[r2SCAN] orthorhombic Y2Ge (Pnma, No. 62): density = 5.34 g/cm³, energy above competing phases = 60 meV/atom, cohesive energy = 4.80 eV/atom, states at Fermi level = 0.36 per eV per atom
[r2SCAN] Mg3Au (P63/mmc): density = 5.58 g/cm³, energy above competing phases = 19 meV/atom, states at Fermi level = 0.27 per eV per atom
[r2SCAN+rVV10] scheelite HfGeO4: density = 8.51 g/cm³, energy above competing phases = -17 meV/atom, cohesive energy = 6.59 eV/atom
[r2SCAN+rVV10] monoclinic SbAs3Te6 (Cm, No. 8): density = 6.07 g/cm³, energy above competing phases = 12 meV/atom, cohesive energy = 2.73 eV/atom